DFT results

Formula; Symmetry; Case; Method; Computed smallest direct gap [eV]
Ca4SeTe3; Cmmm; +3% uniaxial strain along [010]; hybrid DFT (HSE06); 2.399